Calculated properties

crystal & symmetry & functional & incompressibility [GPa] \\
\hline
CsRbZn$_{2}$Sb$_{2}$ & No. 164 & PET-OMat-S (machine-learned potential) & 23 \\
RbCa$_{2}$BO$_{3}$Br$_{2}$ & No. 155 & GGA-PBEsol & 22 \\